Calculated properties

formula  symmetry  method  result
YPt₂Si₂  P4/nmm  r2SCAN  n(Y 4d) per atom summed over filled states 2.2; occupied Y 4d band centre relative to E_F -2.94 eV; n(Pt 5d) per atom summed over filled states 8.9; occupied Pt 5d band centre relative to E_F -4.62 eV; n(Si 3p) per atom summed over filled states 2.9; occupied Si 3p band centre relative to E_F -4.40 eV
LaIrPtIn₅  Imm2  r2SCAN  calculated band gap in the presence of spin-orbit coupling 0.00 eV